Computed values

Within r2SCAN on HSE06 geometries, the Zr–Y complex (Zr_{Hf}–Y_{Hf}) in monoclinic HfO₂ (space group P2₁/c) (charge +1, spin 1, about C1 symmetry, nucleus: Zr with 7 O at 2.00 to 2.27 Å, part of the defect, 3.65 Å from the atom with the most spin) is found to have a net spin on the atom (in its Voronoi cell) of -0.002 electrons. Within harmonic transition-state theory on r2SCAN+rVV10//rev-vdW-DF2, F transfer to the surface (TaF₅* → TaF₄* + F*) on the Al-terminated Al₃Ta(110) slab with a preadsorbed I layer of 2.9 atoms nm⁻² (slab area 1.4 × 10⁻¹⁴ cm² per cell) (remark: the same calculation in rev-vdW-DF2 missed its lab check on clean surfaces' barriers) is found to have a log10 of the backward rate constant in s⁻¹ (300 °C, per site at unit coverages) of 10.8 and a log10 of the reaction probability per collision from the gas (300 °C, if the layer doesn't block it) of 0.0. Within PBEsol ΔSCF on r2SCAN geometries, the Si–Cd complex (Si_{Ga}–Cd_{Ga}) in zinc blende GaP (space group F4̄3m) (charge 0, atom: Cd with 4 P at 2.49 to 2.53 Å, part of the defect) (remark: such values missed their lab check, which had only other elements; one k-point can split like atoms by about 0.3 eV) is found to have a core-level Cd 3d binding-energy shift (relative to Cd on Ga's site at charge -1) of 0.33 eV. Within ωB97X-D3(BJ), the gas-phase proton-transfer reaction Ti(OH)I₃ + H₂O → Ti(OH)₂I₂ + HI (remark: a structure keeps a stray imaginary mode) is found to have a Ti-I distance (reacting bond in the first reactant) of 2.51 Å, a Ti-I Mayer bond order (reacting bond in the first reactant) of 1.23 and a Hirshfeld charge on the Ti in the first reactant of 0.32 e. Within r2SCAN, the substitutional-interstitial Cu-B pair (Cu on the Ru site) in Ru (space group P6₃/mmc) (96-site supercell, pair separation 4.49 Å, 1 common host neighbor, B coordinated by 6 Ru) is found to have a shortest B-Ru distance of 2.00 Å. Within ωB97M-V/SMD//B3LYP-D4, the aqueous cleavage of the Si-N bond of Si(NH2)3-NHBH2 (a cluster model of SiBN) by HF2⁻ (3 further explicit waters, etchant at 1 mol/L, associative path) (remark: this method missed its lab check) is found to have an electronic energy of the first transition state relative to the separated reactants (Si-F forms and H transfer) of -11.2 kJ/mol, an electronic energy of the intermediate relative to the separated reactants (adduct) of -20.8 kJ/mol and an electronic energy of the second transition state relative to the separated reactants (Si-N breaks and H transfer) of 0.9 kJ/mol. Within RPBE//r2SCAN+rVV10, the etch reaction PbF2(s) + NH3(g) → PbF2(NH3)(g) of bulk PbF2 (space group Fm-3m) (remark: only r2SCAN+rVV10 has a lab check's verdict) is found to have an overall reaction energy per atom removed of 0.76 eV. Within harmonic transition-state theory on optB88-vdW//rev-vdW-DF2, the reaction CCO* → C2* + O* on Rh(211) precovered with 3.7 CHC per nm² (1.07 nm² cell) (remark: the same calculation in rev-vdW-DF2 missed its lab check on clean surfaces' barriers; the barrier may be too high, as the path starts above the reactants' lowest state; the layer rearranges into a higher form than its reference, and a lower one may exist) is found to have a log10 of the forward rate constant in s⁻¹ (200 °C) of -15.5, a log10 of the forward rate constant in s⁻¹ (300 °C) of -10.7, a log10 of the forward rate constant in s⁻¹ (400 °C) of -7.3 and a log10 of the backward rate constant in s⁻¹ (300 °C, per site at unit coverages) of 0.5. the formation of Nb(SiCl₂CH₃)(CH₃)₂Cl₂ from Nb(CH₃)₃Cl₂ and SiCl₂ via gas-phase insertion was studied in ωB97X-D3(BJ), where its activation entropy at 298 K and 1 bar (from separated reactants, singlet path) equals -169.0 J/(mol K) and its zero-point contribution to the activation enthalpy (from separated reactants, singlet path) equals 5.5 kJ/mol. Within B3LYP-D4/C-PCM with 12 explicit outer waters, aqueous [Ru(C5H7O2)(OH)3(H2O)] (octahedral, triplet, ligand bound by 2 carbonyl O; ligand, in any protonation state: acetylacetonate) is found to have a mean bond length from Ru to the ligand's carbonyl O of 2.013 Å, a mean bond length from Ru to hydroxide of 1.959 Å, a mean bond length from Ru to water of 2.057 Å, a number of hydrogen bonds donated to the outer waters of 5 and a number of hydrogen bonds accepted from the outer waters of 6. Within harmonic transition-state theory on r2SCAN+rVV10//rev-vdW-DF2, the reaction Cu(P(CH3)3)(acac)* + O* → Cu(P(CH3)3)* + CH3C(O)2CHC(CH3)O* on Cu(111) (acac: acetylacetonate) (remark: the same calculation in rev-vdW-DF2 missed its lab check on barriers; the saddle is only one stage's, and another may be higher; DFT didn't follow the whole path) is found to have a log10 of the forward rate constant in s⁻¹ (200 °C, per site at unit coverages) of 3.5, a log10 of the forward rate constant in s⁻¹ (300 °C, per site at unit coverages) of 4.8, a log10 of the forward rate constant in s⁻¹ (400 °C, per site at unit coverages) of 5.7 and a log10 of the backward rate constant in s⁻¹ (300 °C, per site at unit coverages) of 11.0. Within r2SCAN, an O atom (bonded to 2 Ga and 1 Zn; to 1 In, 2 Ga and 1 Zn without the defect; 1.61 Å from the defect) at interstitial H (charge +1; as a hydroxyl; nearest metals Zn at 2.4 Å, Zn at 2.4 Å, Zn at 2.5 Å, Ga at 2.6 Å and Zn at 2.6 Å) in a-In–Ga–Zn–O with cation ratio In:Ga:Zn = 1:3:6 (remark: such values missed their lab check; a learned potential made the glass) is found to have a quadrupole coupling C_Q of ¹⁷O of 4.53 MHz and a field-gradient asymmetry η of 0.50. Vanadium (V, which isn't a vacancy) on Ti's site in rutile TiO2 (space group P42/mnm) (net spin 0 μB at charge +1 and 1 μB at charge 0) was studied in r2SCAN (remark: depends on the cell's size; from an extrapolated curve; such values missed their lab check), where its relaxation energy (charge 0, from the geometry of charge +1) equals 1.00 eV and its Huang Rhys factor (charge 0, from the geometry of charge +1) equals 29. The band of the Si-O stretch of OH bonded to Si (one mode per cell) at the reacting site after the step O-HfCl(OH)2* + H2O → O-Hf(OH)3* + HCl (earlier: HfCl4 binds at O-H and loses Cl as HCl, then H2O replaces the grafted group's Cl with OH, releasing HCl (twice)) on OH-terminated α-cristobalite SiO₂(101) with 4.9 single Si-OH groups per nm² (computational cell 1.6 nm² in area) was studied in rev-vdW-DF2 (remark: not checked against measurements; the product may have lower forms), where its infrared intensity (per cell, field normal to the surface) equals 51 km/mol. Within PBEsol on HSE06 geometries, Mo on Ga's site in wurtzite GaN (space group P63mc) (charge +2, spin 1/2, about Cs symmetry, nucleus: Ga with 4 N at 1.92 to 2.01 Å, 3.26 Å from the atom with the most spin, mean of 2 alike) is found to have a quadrupole coupling eQVzz/h of ⁶⁹Ga of 24.4 MHz and a net spin on the atom (in its Voronoi cell) of 0.013 electrons. An In atom (bonded to 5 O; 3.74 Å from the defect) at an O vacancy with one H 4.0 Å away (charge -1; as H on metal; the missing O was bonded to 2 In and 2 Zn; the metals nearest to the vacant site are Ga at 1.6 Å, In at 1.6 Å, Zn at 2.1 Å, Ga at 3.2 Å and Zn at 3.4 Å) in a-In–Ga–Zn–O with cation ratio In:Ga:Zn = 3:1:1 was studied in HSE06 on r2SCAN geometries (remark: such values missed their lab check, which had only other elements; a learned potential made the glass; it may ionize in a larger cell; metals trap two of the electrons, and in HSE06 such forms are almost never as stable as charge +1), where its quadrupole coupling C_Q of ¹¹⁵In equals 332 MHz.